DFT results

| Compound | Symmetry | Theory | Remark | Energy of formation [eV/atom] |
|---|---|---|---|---|
| ordered Ge0.4Si0.6O2 | C2, no. 5 | DFT-PBEsol | doubtful: it includes the strain energy of another functional's geometry | -2.4 |